When MgZn2Se3 (P6_3mc) is calculated with r²SCAN, the atomic volume is 23.9 Å³/atom.
When BaHfS3 (Cmmm) is calculated with r²SCAN, the atomic volume is 25.0 Å³/atom.
When Ba2SrAl2O6 (C2/m) is calculated with r²SCAN, the atomic volume is 17.0 Å³/atom.
When ScZr3N4 (Cmmm) is calculated with r²SCAN, the atomic volume is 11.9 Å³/atom.